clean 2×1-reconstructed Si(001) surface, band of the Si-H stretch of SiH bonded to three Si (one mode per cell) at the reacting site after the step GeH4(g) → GeH3* + H* (at neighbouring atoms of two dimers in one row (bare Si and bare Ge)), 2.4 nm² surface cell
functional: DFT (PBEsol)
remark: the product may have lower forms
harmonic wavenumber: 2076 cm-1

unpassivated Ru(0001) surface, reaction SiH2Cl* → SiH2* + Cl* (further dissociation; following SiH2Cl2 → SiH2Cl* + Cl*; the grafted Si is bonded to three Ru of the surface), 1.01 nm² supercell
functional: r²SCAN+rVV10
remark: not checked against measurements; a ligand had already left the adsorbed group, unlike in the equation; the starting fragment isn't quite the equation's
activation barrier: 0.25 eV
reverse barrier: 0.58 eV

the aqueous cleavage of the Si-O bond of Si(OH)F2-OSiH3 (a cluster model of SiO2) by HF2⁻, 1 further explicit water, etchant at 1 mol/L, associative path
functional: ωB97M-V/SMD//B3LYP-D4
remark: this method missed its lab check; with so few waters the separated reactants lie too high, so the etchant seems too reactive
gas-phase electronic part of the Gibbs energy barrier at 25 °C: -5.2 kJ/mol
continuum solvation part of the Gibbs energy barrier at 25 °C: 44.9 kJ/mol
zero-point part of the Gibbs energy barrier at 25 °C: -1.2 kJ/mol
thermal enthalpy part of the Gibbs energy barrier at 25 °C: -1.9 kJ/mol
entropic (-TΔS) part of the Gibbs energy barrier at 25 °C: 3.1 kJ/mol

reduced-density amorphous InGaZnO4 (ρ = 4.75 g cm⁻³), In atom (bonded to 5 O; to 6 O without the defect; 2.61 Å from the defect) at an O vacancy holding one H (charge +1; as H on metal; the missing O was bonded to 2 In, 1 Ga and 1 Zn; nearest metals Zn at 2.1 Å, Ga at 2.2 Å, In at 2.6 Å, In at 2.7 Å and Ga at 3.3 Å)
functional: HSE06 on r²SCAN geometries
remark: such values missed their lab check, which had only other elements; a learned potential made the glass; the sign means little, as η is near 1
quadrupole coupling C_Q of ¹¹⁵In: 233 MHz

freestanding (101)-oriented HfO2 thin film 12 cation layers thick, cut from the ferroelectric orthorhombic Pca2_1 phase, polarization along the c axis, (1×2) surface cell, 1 O²⁻ added to the positive side and 1 removed from the negative side per 73 Å²
functional: r²SCAN+rVV10
remark: not checked against measurements
mean bond length in cation layer 1 (counted from the polarization's positive face): 2.038 Å
mean bond length in cation layer 2 (counted from the polarization's positive face): 2.116 Å
mean bond length in cation layer 3 (counted from the polarization's positive face): 2.130 Å
mean bond length in cation layer 4 (counted from the polarization's positive face): 2.131 Å
mean bond length in cation layer 5 (counted from the polarization's positive face): 2.131 Å
mean bond length in cation layer 6 (counted from the polarization's positive face): 2.131 Å

0.5 ML O/Mo(110) in the (2×1) phase with O in threefold hollows, reaction ZnEt2 → ZnEt* + Et* (dissociative adsorption), 1.12 nm² supercell
functional: r²SCAN+rVV10
remark: not checked against measurements
adsorption energy before reaction (negative if bound): -1.28 eV
reaction energy (from the separated reactants to the product): -1.89 eV

gas-phase proton-transfer reaction MoOF4 + HCl → MoOClF3 + HF
functional: r²SCAN-D4//ωB97X-D3(BJ)
remark: the same calculation in ωB97M-V missed its lab check on transition metals' reaction enthalpies
reaction enthalpy at 298 K: 22.7 kJ/mol

oxygen vacancy in 1:3:2 amorphous In-Ga-Zn oxide (In:Ga:Zn cation ratio), simulation cell of 168 atoms, sample ID 6
functional: HSE06 + transition-state theory with r²SCAN prefactors
remark: a learned potential made the glass; not checked against measurements
activation energy of the defect's diffusivity (charge +2, 100 to 400 °C): 1.71 eV
log10 of the diffusivity's Arrhenius prefactor in cm²/s (charge +2, 100 to 400 °C): -3.0

Re_Mo in free-standing monolayer 2H-MoS2 under 2% biaxial compressive strain
functional: hybrid DFT (HSE06)
remark: a hybrid suits the metal reservoir poorly; not checked against measurements
formation energy when neutral (from hcp Re and bcc Mo): 1.95 eV

surface reaction SiF3I* → SiF2I* + F* on the Si-terminated MnP-type RhSi(011) surface (axes b < a < c)
functional: optB88-vdW//rev-vdW-DF2
remark: not checked against measurements
reaction energy (each species adsorbed separately): -1.25 eV

Ga-Zn-O in the amorphous phase (Ga:Zn at. ratio 1:5), Zn atom (neighbours O at 1.86, 1.99, 2.05 and 2.11 Å; nearest metal Zn at 2.82 Å; 3.46 Å from the defect) at an O vacancy holding two H (charge +1; as two H on metals; the missing O was bonded to 2 Ga and 1 Zn; nearest metals Ga at 1.7 Å, Zn at 1.8 Å, Ga at 2.9 Å, Zn at 3.5 Å and Zn at 3.5 Å)
functional: HSE06 on r²SCAN geometries
remark: a learned potential made the glass; the isotropic part lacks core polarization; this form is never the stable one in HSE06
isotropic ⁶⁷Zn hyperfine coupling: -0.2 MHz
principal ⁶⁷Zn hyperfine value (smallest in size): -0.8 MHz
principal ⁶⁷Zn hyperfine value (middle in size): -1.0 MHz
principal ⁶⁷Zn hyperfine value (largest in size): 1.4 MHz

PtLi2 (P6/mmm, no. 191)
functional: DFT (r2SCAN)
remark: not checked against measurements; the lattice has imaginary phonons at 295 K in one or more functionals
share of the Fermi surface area (open sheets): 95 %
share of the Fermi surface area (closed electron pockets): 5 %

gaseous Hf(vinyl)(NMe2)3
functional: PBE0-D3(BJ)
dipole moment: 1.41 D
HOMO energy: -6.09 eV
calculated HOMO-LUMO gap: 5.73 eV
zero-point energy: 747.3 kJ/mol
standard entropy at 298 K: 599 J/(mol K)
harmonic wavenumber of the strongest infrared band: 2970 cm-1

the gas-phase ion-pair formation e⁻ + IrF(NH2) → IrF⁺ + NH2⁻ + e⁻
functional: B2GP-PLYP-D3(BJ)//ωB97X-D3(BJ)
remark: not checked against measurements; a ground state's spin is unsure; spin-contaminated
thermochemical threshold energy at 0 K: 12.52 eV

rhombohedral yttrium oxyfluoride (R-3m, no. 166), substitutional Mg on the Y site (Mg_Y)
functional: hybrid DFT (HSE06)
remark: this charge state isn't settled
distance from the Mg atom to its nearest neighbour, F (charge +3): 1.98 Å
displacement of the Mg atom from the lattice site (charge +3): 0.66 Å

W (tungsten) (Im-3m, no. 229), single vacancy (V_W)
functional: RPBE
remark: the same calculation in r2SCAN missed its lab check on diffusion in compounds, but not in pure metals
migration barrier: 1.66 eV
activation energy of diffusion, formation plus migration: 4.87 eV